DFT results

| formula | symmetry | case | functional | minimum of the magnetic-ion character at the VBM and at the CBM (DMFT, 0 if gapless or if the gap is set by a wide band) [%] |
|---|---|---|---|---|
| orthorhombic KNi4Se4 | Cmmm | u: 9.5, j: 1.08, double counting: fixed, kelvin: 600 | PBEsol+DMFT at 600 K with U = 9.5 eV, J = 1.08 eV and a fixed double counting | 0.0 |